Sr2Zn4Ga3Si (No. 115) by r2SCAN → states at the Fermi level per eV per atom of its element (Sr 4d) 0.38, states at the Fermi level per eV per atom of its element (Zn 3d) 0.016, states at the Fermi level per eV per atom of its element (Ga 4s) 0.066, states at the Fermi level per eV per atom of its element (Ga 4p) 0.51, states at the Fermi level per eV per atom of its element (Si 3p) 0.49
NbWSeS3 (No. 6) by r²SCAN+rVV10 → states at the Fermi level per eV per atom of its element (Nb 4d) 0.92, states at the Fermi level per eV per atom of its element (W 5d) 0.74, states at the Fermi level per eV per atom of its element (Se 4p) 0.12, states at the Fermi level per eV per atom of its element (S 3p) 0.13
YIr3P (I4mm) by r2SCAN → states at the Fermi level per eV per atom of its element (Y 4d) 0.23, states at the Fermi level per eV per atom of its element (Ir 5d) 0.59, states at the Fermi level per eV per atom of its element (P 3p) 0.16
CsCl-type LaCd (No. 221) by r2SCAN → states at the Fermi level per eV per atom of its element (La 5d) 1.42, states at the Fermi level per eV per atom of its element (La 4f) 0.13, states at the Fermi level per eV per atom of its element (Cd 4d) 0.015
La5SbS4 (No. 71) by r²SCAN+rVV10 → states at the Fermi level per eV per atom of its element (La 5d) 0.73, states at the Fermi level per eV per atom of its element (La 4f) 0.17, states at the Fermi level per eV per atom of its element (Sb 5s) 0.003, states at the Fermi level per eV per atom of its element (Sb 5p) 0.12, states at the Fermi level per eV per atom of its element (S 3p) 0.058
Sc2Ir3In (No. 164) by r2SCAN → states at the Fermi level per eV per atom of its element (Sc 3d) 0.073, states at the Fermi level per eV per atom of its element (Ir 5d) 0.070, states at the Fermi level per eV per atom of its element (In 5s) 0.002, states at the Fermi level per eV per atom of its element (In 5p) 0.028
Ni9RuGa2 (No. 123) by r2SCAN → states at the Fermi level per eV per atom of its element (Ni 3d) 0.75, states at the Fermi level per eV per atom of its element (Ru 4d) 0.55, states at the Fermi level per eV per atom of its element (Ga 4s) 0.042, states at the Fermi level per eV per atom of its element (Ga 4p) 0.18
Ta6Nb3Te2S3 (No. 11) by r2SCAN → states at the Fermi level per eV per atom of its element (Ta 5d) 0.52, states at the Fermi level per eV per atom of its element (Nb 4d) 0.75, states at the Fermi level per eV per atom of its element (Te 5s) 0.011, states at the Fermi level per eV per atom of its element (Te 5p) 0.17, states at the Fermi level per eV per atom of its element (S 3p) 0.080
ordered PtIn0.5Al0.5 (No. 194) by r2SCAN → states at the Fermi level per eV per atom of its element (Pt 5d) 0.17, states at the Fermi level per eV per atom of its element (In 5s) 0.042, states at the Fermi level per eV per atom of its element (In 5p) 0.24, states at the Fermi level per eV per atom of its element (Al 3p) 0.22
Sr2LaAu2 (P4/mbm) by r2SCAN → states at the Fermi level per eV per atom of its element (Sr 4d) 0.60, states at the Fermi level per eV per atom of its element (La 5d) 1.77, states at the Fermi level per eV per atom of its element (La 4f) 0.18, states at the Fermi level per eV per atom of its element (Au 5d) 0.042
Ce2Al3Ge4 (No. 64) by r2SCAN → states at the Fermi level per eV per atom of its element (Ce 5d) 0.40, states at the Fermi level per eV per atom of its element (Ce 4f) 0.58, states at the Fermi level per eV per atom of its element (Al 3p) 0.13, states at the Fermi level per eV per atom of its element (Ge 4s) 0.034, states at the Fermi level per eV per atom of its element (Ge 4p) 0.14
LuNiB4 (No. 55) by r2SCAN → states at the Fermi level per eV per atom of its element (Lu 5d) 0.29, states at the Fermi level per eV per atom of its element (Lu 4f) 0.008, states at the Fermi level per eV per atom of its element (Ni 3d) 0.71, states at the Fermi level per eV per atom of its element (B 2p) 0.16
Mg5Cu (No. 12) by r2SCAN → states at the Fermi level per eV per atom of its element (Cu 3d) 0.053
PtAg2Au6 (No. 12) by r2SCAN → states at the Fermi level per eV per atom of its element (Pt 5d) 0.43, states at the Fermi level per eV per atom of its element (Ag 4d) 0.051, states at the Fermi level per eV per atom of its element (Au 5d) 0.086
SrCaZn2 (Fm-3m) by r2SCAN → states at the Fermi level per eV per atom of its element (Sr 4d) 0.91, states at the Fermi level per eV per atom of its element (Ca 3d) 0.59, states at the Fermi level per eV per atom of its element (Zn 3d) 0.005
LaYRu4P4 (No. 123) by r2SCAN → states at the Fermi level per eV per atom of its element (La 5d) 0.39, states at the Fermi level per eV per atom of its element (La 4f) 0.14, states at the Fermi level per eV per atom of its element (Y 4d) 0.46, states at the Fermi level per eV per atom of its element (Ru 4d) 0.38, states at the Fermi level per eV per atom of its element (P 3p) 0.16
Ca2Co2Rh3B4 (No. 69) by r2SCAN → states at the Fermi level per eV per atom of its element (Ca 3d) 0.16, states at the Fermi level per eV per atom of its element (Co 3d) 0.57, states at the Fermi level per eV per atom of its element (Rh 4d) 0.38, states at the Fermi level per eV per atom of its element (B 2p) 0.30
La3ScMg2 (No. 123) by r2SCAN → states at the Fermi level per eV per atom of its element (La 5d) 1.44, states at the Fermi level per eV per atom of its element (La 4f) 0.14, states at the Fermi level per eV per atom of its element (Sc 3d) 1.35
La5Sn3I (P63/mcm) by r2SCAN → states at the Fermi level per eV per atom of its element (La 5d) 0.60, states at the Fermi level per eV per atom of its element (La 4f) 0.049, states at the Fermi level per eV per atom of its element (Sn 5s) 0.003, states at the Fermi level per eV per atom of its element (Sn 5p) 0.10, states at the Fermi level per eV per atom of its element (I 5p) 0.020
Pd4ZnIn3 (No. 123) by r2SCAN → states at the Fermi level per eV per atom of its element (Pd 4d) 0.22, states at the Fermi level per eV per atom of its element (Zn 3d) 0.008, states at the Fermi level per eV per atom of its element (In 5s) 0.087, states at the Fermi level per eV per atom of its element (In 5p) 0.32
Pd6Ag3Ga (P21/m) by r2SCAN → states at the Fermi level per eV per atom of its element (Pd 4d) 0.48, states at the Fermi level per eV per atom of its element (Ag 4d) 0.076, states at the Fermi level per eV per atom of its element (Ga 4s) 0.11, states at the Fermi level per eV per atom of its element (Ga 4p) 0.23
Gd2CuSi3 (No. 69) by r2SCAN → states at the Fermi level per eV per atom of its element (Gd 5d) 0.49, states at the Fermi level per eV per atom of its element (Gd 4f) 0.023, states at the Fermi level per eV per atom of its element (Cu 3d) 0.063, states at the Fermi level per eV per atom of its element (Si 3p) 0.091
SnSbTe4 (No. 12) by r²SCAN+rVV10 → states at the Fermi level per eV per atom of its element (Sn 5s) 0.19, states at the Fermi level per eV per atom of its element (Sn 5p) 0.094, states at the Fermi level per eV per atom of its element (Sb 5s) 0.13, states at the Fermi level per eV per atom of its element (Sb 5p) 0.15, states at the Fermi level per eV per atom of its element (Te 5s) 0.023, states at the Fermi level per eV per atom of its element (Te 5p) 0.58
anti-ThCr2Si2-type Ho2BiO2 by r2SCAN → states at the Fermi level per eV per atom of its element (Ho 5d) 0.051, states at the Fermi level per eV per atom of its element (Bi 6s) 0.015, states at the Fermi level per eV per atom of its element (Bi 6p) 0.40, states at the Fermi level per eV per atom of its element (O 2p) 0.010
Ca2AuZnN (No. 11) by r2SCAN → states at the Fermi level per eV per atom of its element (Ca 3d) 0.29, states at the Fermi level per eV per atom of its element (Au 5d) 0.025, states at the Fermi level per eV per atom of its element (Zn 3d) 0.009, states at the Fermi level per eV per atom of its element (N 2p) 0.19
Y2Rh3IrP4 (P-4m2) by r2SCAN → states at the Fermi level per eV per atom of its element (Y 4d) 0.40, states at the Fermi level per eV per atom of its element (Rh 4d) 0.37, states at the Fermi level per eV per atom of its element (Ir 5d) 0.62, states at the Fermi level per eV per atom of its element (P 3p) 0.22
MgZrCu2 (No. 194) by r2SCAN → states at the Fermi level per eV per atom of its element (Zr 4d) 1.21, states at the Fermi level per eV per atom of its element (Cu 3d) 0.12
Sc3Ni7B2 (No. 194) by r2SCAN → states at the Fermi level per eV per atom of its element (Sc 3d) 0.48, states at the Fermi level per eV per atom of its element (Ni 3d) 0.40, states at the Fermi level per eV per atom of its element (B 2p) 0.27
MgHf2FeIr2Al2 (No. 115) by r2SCAN → states at the Fermi level per eV per atom of its element (Hf 5d) 0.31, states at the Fermi level per eV per atom of its element (Fe 3d) 1.60, states at the Fermi level per eV per atom of its element (Ir 5d) 0.28, states at the Fermi level per eV per atom of its element (Al 3p) 0.20
LuNiAl (P-62m) by r2SCAN → states at the Fermi level per eV per atom of its element (Lu 5d) 0.72, states at the Fermi level per eV per atom of its element (Lu 4f) 0.006, states at the Fermi level per eV per atom of its element (Ni 3d) 0.46, states at the Fermi level per eV per atom of its element (Al 3p) 0.56
Cu6AuZn (No. 187) by r2SCAN → states at the Fermi level per eV per atom of its element (Cu 3d) 0.096, states at the Fermi level per eV per atom of its element (Au 5d) 0.091, states at the Fermi level per eV per atom of its element (Zn 3d) 0.007
Sc4Co3Au (No. 123) by r2SCAN → states at the Fermi level per eV per atom of its element (Sc 3d) 0.34, states at the Fermi level per eV per atom of its element (Co 3d) 0.15, states at the Fermi level per eV per atom of its element (Au 5d) 0.073